{"compound": "α-cristobalite SiO2(101) with 4.9 single silanols per nm²", "system": "O atom (in C4H10AlO3; bonded to H and O; donating an H bond to O) of the adsorbed product of the step O-AlEt2* + O3 → O-AlEt(CH2CH2-OOOH)* (earlier: AlEt3 monomer binds at O-H and loses Et as C2H6), coverage 0.61 per nm²", "method": "r2SCAN ΔSCF on r2SCAN+rVV10 geometries", "remark": "not checked against measurements; the product may have lower forms", "initial-state part of the O 1s shift (relative to O bonded to O in gaseous O3) [eV]": -1.33}